DFT results

TaW3Mo4 (space group Pmmm) by r2SCAN → real part of the dielectric function at 633 nm -1.4, imaginary part of the dielectric function at 633 nm 24
SrCa3Pd8 (space group R3m) by r2SCAN → real part of the dielectric function at 633 nm -8.4, imaginary part of the dielectric function at 633 nm 19
Au2SnTe3 (space group Imm2) by r2SCAN+rVV10 → real part of the dielectric function at 633 nm 7.4, imaginary part of the dielectric function at 633 nm 8.2
La2Pd4GaAl3 (space group P-4m2) by r2SCAN → real part of the dielectric function at 633 nm -9.1, imaginary part of the dielectric function at 633 nm 12
HfNb2Mn (space group Immm) by r2SCAN → real part of the dielectric function at 633 nm 6.2, imaginary part of the dielectric function at 633 nm 32
Cu2Au4AlSn (space group R-3m) by r2SCAN → real part of the dielectric function at 633 nm -13, imaginary part of the dielectric function at 633 nm 18
TaMo2B2 (space group P4/mbm) by r2SCAN → real part of the dielectric function at 633 nm 3.1, imaginary part of the dielectric function at 633 nm 20
SrAg9Zn2 (space group I4_1/amd) by r2SCAN → real part of the dielectric function at 633 nm -20, imaginary part of the dielectric function at 633 nm 5.4
La4AsS3 (space group I4/mmm) by r2SCAN+rVV10 → real part of the dielectric function at 633 nm 0.78, imaginary part of the dielectric function at 633 nm 1.7
Y8GeAs3Te3 (space group R-3m) by r2SCAN+rVV10 → real part of the dielectric function at 633 nm 5.5, imaginary part of the dielectric function at 633 nm 6.3
Zr6Ru5Pt (space group Immm) by r2SCAN → real part of the dielectric function at 633 nm 1.2, imaginary part of the dielectric function at 633 nm 18
Hf2CuGa3 (space group R-3m) by r2SCAN → real part of the dielectric function at 633 nm 3.4, imaginary part of the dielectric function at 633 nm 19
Au7Sb (space group C2/m) by r2SCAN → real part of the dielectric function at 633 nm -15, imaginary part of the dielectric function at 633 nm 17
MgRuRhSi (space group F-43m) by r2SCAN → real part of the dielectric function at 633 nm 4.9, imaginary part of the dielectric function at 633 nm 12
SrSn2Se4 (space group Cmcm) by r2SCAN+rVV10 → real part of the dielectric function at 633 nm 11, imaginary part of the dielectric function at 633 nm 5.2
YPd2In (space group P6_3/mmc) by r2SCAN → real part of the dielectric function at 633 nm -4.8, imaginary part of the dielectric function at 633 nm 6.3
CaMo2B6 (space group Immm) by r2SCAN → real part of the dielectric function at 633 nm -1.5, imaginary part of the dielectric function at 633 nm 15
LaPdAg4 (space group F-43m) by r2SCAN → real part of the dielectric function at 633 nm -5.0, imaginary part of the dielectric function at 633 nm 11
ScMg3Pt12 (space group P4/mmm) by r2SCAN → real part of the dielectric function at 633 nm 1.4, imaginary part of the dielectric function at 633 nm 24
Y4IrTe2S (space group P2/m) by r2SCAN+rVV10 → real part of the dielectric function at 633 nm 7.8, imaginary part of the dielectric function at 633 nm 4.0
Hf3Pd2N (space group Cmmm) by r2SCAN → real part of the dielectric function at 633 nm 0.42, imaginary part of the dielectric function at 633 nm 24
Hf4AlP (space group I422) by r2SCAN → real part of the dielectric function at 633 nm 5.9, imaginary part of the dielectric function at 633 nm 18
Ba2YS3 (space group P-3m1) by r2SCAN+rVV10 → real part of the dielectric function at 633 nm 1.3, imaginary part of the dielectric function at 633 nm 0.55
HfZr3Fe4 (space group P4/mmm) by r2SCAN → real part of the dielectric function at 633 nm 3.6, imaginary part of the dielectric function at 633 nm 24